Simulation summary

solid Nb2Sr(dmae)2(C2H6O)2(OEt)10 (C2H6O has SMILES CCO), molecular crystal, space group Pbcn, 4 formula units per primitive cell, an ordered model of a disordered crystal / rev-vdW-DF2 / d_avg(Nb–O) 1.989 angstrom / d_avg(Sr–O) 2.589 angstrom / d_avg(Sr–N) 2.818 angstrom / mean bridged Nb-Sr distance 3.777 Å / shortest nonbonded H...H distance between molecules 2.15 angstrom / closest intermolecular C···H contact 2.81 angstrom